DFT results

hydroxylated α-Al2O3(0001) termination with 15.3 μ-OH/nm², C atom (bonded to 3 H and Ga; one of 3 alike) of intact adsorbed GaMe3, surface coverage 0.73 nm⁻²; PBEsol ΔSCF on r2SCAN+rVV10 geometries (remark: its lab check passed, but had no case like this); C 1s core-electron binding energy (CEBE) from the adsorbate-free substrate's vacuum level on a scale anchored to one measured line: 288.09 eV
α-titanium aluminium carbide 312, no grain boundaries, completely diffuse surface scattering, orientation average; RPBE + a Boltzmann size-effect model (remark: not checked against measurements; its bulk resistivity comes from a calculation that missed its lab check); ρ(295 K) of a square wire, w = h = 5 nm: 104 micro-ohm cm; ρ(295 K) of a square wire, w = h = 10 nm: 68.0 micro-ohm cm; ρ(295 K) of a square wire, w = h = 20 nm: 49.6 micro-ohm cm; ρ(295 K) of a square wire, w = h = 50 nm: 38.9 micro-ohm cm
Sn at the (10-11)[1-210] symmetric tilt grain boundary in hcp Ru, substituting for Ru, 2.53 solute atoms per nm²; r2SCAN + Landauer transport (remark: this method missed its lab check on pure metals' clean boundaries; may not be converged); solute-induced increase in specific grain boundary resistance: 0.32 fΩ m²; area-normalized resistance: 0.604 fΩ m²; ⟨R⟩, average electron reflection probability: 49.5 %; area-normalised Landauer conductance, G/A: 0.8199 ×10¹⁵ S/m²
interstitial H in amorphous In-Ga-Zn oxide (In:Ga:Zn = 10:1:1), mean over sites; r²SCAN (remark: a learned potential made the glass; not checked against measurements; the RPA puts such levels lower in energy); level depth EC − ε(+1/-1) with charge -1 limited to the hydride form: -1.44 eV
diffusion of the Ti self-interstitial along the coincidence interface of C54 TiSi2(001) with Ru(0001), matched at 1:3 surface cells, rotated by 29.9°, Ru strained by 2% and 1.4%, with a the shortest axis and c the longest; r²SCAN (remark: this method missed its lab check; an idealized interface; metastable, as the host can rebuild around the defect; the defect's lowest form includes an antisite, and might come apart); defect segregation energy with respect to bulk TiSi2 (negative = bound): -0.59 eV
wz-GaN with a cation-site Sb concentration of 4.17%, 0 GPa, Ga46Sb2N48 quasirandom supercell, single configuration; HSE06 on r2SCAN+rVV10 geometries (remark: this method missed its lab check); calculated band-gap energy (counting any defect levels): 1.62 eV
an isolated pair of neutral Ti and Sn atoms, lowest electronic state found, relative to the separate atoms; scalar-relativistic LDA (remark: not checked against measurements); interaction potential at an internuclear distance of 2 Å: -0.508 eV; interaction potential at an internuclear distance of 2.2 Å: -2.148 eV; interaction potential at an internuclear distance of 2.4 Å: -2.766 eV
iridium (space group Fm-3m), freestanding 0.68-nm-thick (110)-oriented thin film, 5 ML thick; r²SCAN (remark: magnetic here, unlike the bulk, perhaps spuriously; functionals differ widely on its moments); maximum atomic magnetic moment: 0.34 μ_B; lowest site magnetic moment (largest moment taken as positive): 0.02 μ_B; signed sum of atomic magnetic moments in the 5-atom cell: 1.14 μ_B
dissociation of gas-phase MoSF3⁺ into MoF3⁺ and S; ωB97M-V//ωB97X-D3(BJ) (remark: not checked against measurements); D(0 K): 4.50 eV
c-elemental silicon, interstitial H atom (H_i), defect charge +1, local symmetry D3d; RPBE at r2SCAN's lattice; average H–Si bond length (2 bonds of the defect H, 64-site supercell, single k-point): 1.588 Å
zircon-type hafnium(IV) silicate, C_i migration, path: the lowest for long-range travel along one line, charge -2; HSE (remark: a rival form or path lies close; not checked against measurements); minimum eigenvalue of ΔPij = Pij(saddle) − ⟨Pij(ground state)⟩, averaged over orientations, P being the elastic dipole tensor (positive for expansion): -22.7 eV; intermediate principal component of the activation elastic dipole, saddle point minus orientation-averaged ground state (positive if it expands the crystal): -7.8 eV; maximum eigenvalue of the elastic dipole difference P_saddle − ⟨Pgs⟩, with ⟨ ⟩ the average over orientations (positive = expansive): -0.1 eV
Mn-for-Hf substitution in a freestanding 1T-phase HfSe2 monolayer; HSE (remark: a hybrid suits the metal reservoir poorly; not checked against measurements); formation energy when neutral (from α-Mn and hcp Hf): 3.18 eV
tetragonal (P42/nmc) Hf0.5Zr0.5O2 with Pb on 6.25% of the cation sites and compensating vacancies on 3.12% of the O sites, stress-free, one quasi-random Hf15Zr15Pb2O62 cell; r²SCAN (remark: the same calculation in r2SCAN+rVV10 missed its lab check; the tetragonal cell is distorted, and is tetragonal only on average); energy referenced to the polar Pca21 structure: 10.6 meV per formula unit
C (space group Fd-3m), interstitial Na at the coherent twin boundary on (111), charge +1; PBEsol on r2SCAN geometries (remark: not checked against measurements); segregation energy at the lowest-energy site in the fault (negative = bound): -2.993 eV
Pd_S defect in a free-standing 2H-WS2 monolayer; dielectric-dependent range-separated hybrid r2SCAN (remark: such values missed their lab check); acceptor ionization energy (0/1-): 2.64 eV; transition level ε(0/1-) measured down from the CBM: 0.29 eV; position of the 0/-1 defect transition level relative to E_vac: -3.79 eV
quartz (silicon(IV) oxide) (space group P3_221), C-F pair (CSi–FO), charge 0, spin 1/2, about C1 symmetry, nucleus: O with 1 C at 1.36 Å and 1 Si at 1.64 Å, 1.36 Å from the atom with the most spin; PBEsol on HSE06 geometries; isotropic ¹⁷O HFCC: -10.7 MHz; axial component of the ¹⁷O hyperfine tensor, (A∥ − A_iso)/2: -16.8 MHz; eQV_zz/h at the ¹⁷O nucleus: -8.78 MHz; integrated spin magnetization in the atom's Voronoi volume: 0.096 electrons
C3H4N2 binding to [Hg(H2O)6]²⁺ in water (giving [Hg(C3H4N2)(H2O)5]²⁺ + H2O), ligand, in any protonation state: imidazole; ωB97M-V/SMD//B3LYP-D4 with 12 explicit outer waters plus a DLPNO-CCSD(T) correction found without them (remark: the same calculation in ωB97M-V/SMD missed its lab check; the method's mean absolute error on like measurements is 2.3 log units); decadic logarithm of the complexation constant at 25 °C: 9.1
3C-SiC (space group F-43m), Ni on Si's site, net spin 2 μB at charge 0 and 3 μB at charge -1; HISS (remark: such values missed their lab check); vertical photoluminescence energy for electron capture at charge 0: 1.38 eV; vertical absorption energy for exciting an electron from the defect at charge -1 to the conduction band: 1.96 eV; vertical PL energy, valence band hole captured by the defect at q = -1: 0.80 eV; vertical optical ionization energy, hole to the valence band, initial charge state 0: 1.37 eV
glassy Ga2O3, O atom (bonded to 3 Ga; 2.91 Å from the defect) at interstitial H (charge +1; as a hydroxyl; nearest metals Ga at 2.5 Å, Ga at 2.7 Å, Ga at 2.8 Å, Ga at 2.8 Å and Ga at 2.8 Å); HSE06 on r2SCAN geometries (remark: such values missed their lab check; a learned potential made the glass); ¹⁷O quadrupole coupling constant (C_Q): 5.17 MHz
the gas-phase dissociative electron attachment e⁻ + WF5 → WF4⁻ + F; B2GP-PLYP-D3(BJ)//ωB97X-D3(BJ) (remark: not checked against measurements); thermochemical threshold at 0 K: 2.65 eV
magnesium monoxide (space group Fm-3m), Sb replacing Mg (SbMg), 1E20 defects/cc, defect charge +1, free-carrier scattering off; HSE06 (partly with r2SCAN force constants) + T-matrix and Boltzmann transport (remark: the same calculation in r2SCAN missed its lab check on dopants that give free carriers); lattice thermal conductivity κL at 300 K in the mass-only approximation for defect scattering: 44.2 W/mK
2H-molybdenum(IV) selenide, interstitial F atom (F_i); DD-RSH-CAM (remark: a lower state may be missing; a charge may not be stable; this method missed its lab check); transition level ε(1+/1-) measured from the VBM: 0.10 eV; transition level ε(1+/1-) measured down from the CBM: 1.29 eV
Mo at the Σ5 (001) twist grain boundary in fcc Rh, most stable site, solute coverage of 1 atom per 0.72 nm²; r²SCAN; minimum Mo-Rh distance from the solute: 2.60 Å; Bader charge of the Mo solute: 1.09 e; V_Voronoi of the Mo solute: 13.5 Å3
OH-terminated a-MoO3 (4.1 OH/nm²) as a model for molybdenum native oxide, reaction O-H* + MoO2Cl2 → O-MoO2Cl* + HCl at a full inhibitor layer of butylphosphonic acid (bound by BuPO3H2 + OH* → PC4H10O3* + H2O; 3.4 per nm²), less one molecule per cell,, 1.46 nm² supercell, gas pressure 10 Pa; transition-state theory on r2SCAN+rVV10 (remark: not checked against measurements; from a constrained structure, not a true saddle; one patch of a glass that a learned potential made; the products lie above the transition state; the reference layer relaxed to a lower form; with estimated vibrations); activation energy for reaction out of the adsorbed state from the Arrhenius equation at 400 °C: 0.48 eV; log10(ν / s⁻¹) of the reaction out of the adsorbed state at 400 °C: 13.2; log10 of the surface reaction rate constant relative to the adsorbed state, k in s⁻¹, T = 400 °C: 9.6; log10 of the probability of reaction per gas-surface collision at 400 °C: -3.6
hexagonal gallium mononitride, As replacing N (AsN), total spin moment of 1 μB in the +1 charge state and 0 μB in the 0 charge state; HISS; mass-weighted lattice relaxation ΔQ between the +1 and 0 charge states: 1.49 amu^½ Å; largest atomic displacement between the +1 and 0 charge states: 0.10 Å
gas-phase reaction Sn(OiPr)4 → SnH(OiPr)3 + Me2CO; ωB97M(2)//PBE0-D3(BJ) (remark: not checked against measurements); heat of reaction at 298 K (ΔH, negative if exothermic): 82.0 kJ mol⁻¹
non-crystalline HfO2 with 6.7 surface OH groups per square nanometer, reaction [C4H9S]* + Hf(OtBu)4 → OtBu* + [C4H9S]Hf(OtBu)3 (Hf(OtBu)4 = tetrakis(tert-butoxo)hafnium) at a full inhibitor layer of butanethiol (bound by BuSH + OH* → C4H9S* + H2O; 3.3 per nm²), 1.19 nm² supercell, gas pressure 10 Pa; transition-state theory on rev-vdW-DF2//r2SCAN+rVV10 (remark: not checked against measurements; crowded by its periodic images; from a constrained structure, not a true saddle; one patch of a glass that a learned potential made; the separated products may be too high; with estimated vibrations); lg(r_net / s⁻¹) per site, competing pathways excluded, T = 150 °C: -22.4; lg(r_net / s⁻¹) per site, competing pathways excluded, T = 250 °C: -19.6; lg(r_net / s⁻¹) per site, competing pathways excluded, T = 350 °C: -17.6
organosilicate glass (SiCOH) with one methyl group to three Si (modelled as Si30C10O55H30), reaction Si-O + NH3 → Si-NH2 + H-O of one molecule with one Si-O bond, at one 1.63 Å bond picked for a low transition state, with the attacked Si bonded to 4 O, and the leaving O to 2 Si at an angle of 126° to the bond; r2SCAN+rVV10 (remark: this method missed its lab check on reaction energies; the glass is a bond-switching model); change in Gibbs free energy on reaction at 1 bar per gaseous species and 25 °C: 0.76 eV; change in Gibbs free energy on reaction at 1 bar per gaseous species and 400 °C: 1.37 eV; change in Gibbs free energy on reaction at 1 bar per gaseous species and 900 °C: 2.14 eV
oxygen interstitial (O_i) in a-In-Ga-Zn-O with In:Ga:Zn = 2:1:1, site whose relaxed geometry at charge 0 is a peroxide anion, neighbors In at 2.12 and 2.22 Å for one O, Zn at 2.01 Å and In at 2.16 Å for its partner, EF at the bottom of the conduction band, ½O2 as reference; r²SCAN (remark: a learned potential made the glass; not checked against measurements, and a related check on crystals missed; a single hole may be bound too weakly; one site in one model); formation energy of the defect in the -1 charge state: 0.61 eV
Cl on O's site in amorphous Ga-Zn oxide (Ga:Zn = 5:1), at an O site originally bonded to Ga at 1.90 Å, Ga at 1.92 Å, Zn at 2.01 Å, Zn at 2.12 Å; HSE06 (relaxed in HSE06) (remark: a learned potential made the glass; not checked against measurements; one site in one model); transition level ε(1+/1-) measured down from the CBM: -0.12 eV
Y3Pt2Ga9 (space group Immm), r2SCAN structure, axes a < b < c; r2SCAN + Boltzmann transport with a constant mean free path (remark: this method missed its lab check; so anisotropic that a polycrystal's value can lie far from the mean); 1/(e·abs(mean RH)) at 295 K: 4.10 ×10²² cm⁻³; Hall mobility at 295 K normalized to a 1 nm mean free path: 0.745 cm²/Vs
gas-phase dissociative electron attachment e⁻ + Hf(vinyl)4 → Hf(vinyl)3 + C2H3⁻; r2SCAN-D4//ωB97X-D3(BJ) (remark: not checked against measurements); thermochemical threshold at 0 K: 3.00 eV